DFT results

Formula, Symmetry, System, Theory, Remark, Stretching force constant between Mo and C (the 4 nearest C) [eV/Å²]
C, Fd-3m, "Mo on C's site, charge -1, 1 unpaired electron", hybrid DFT (HSE06), "rough, as its electronic state depends on the k-points; the force constants are rough", 31.3